DFT results

TiCoNi2Al2 (space group Amm2), -1.6% uniaxial strain along [010]
functional: r²SCAN
calculated band gap: 0.00 eV

HfSnS4, sheet
functional: r²SCAN
calculated band gap: 0.66 eV

CaGeCl4 (space group P4/nmm)
functional: LDA
calculated band gap: 2.83 eV

Mg5CdTe6 (space group C2), +2% [010] uniaxial strain, lateral dimensions fixed
functional: HSE06@PBE
calculated band gap: 0.96 eV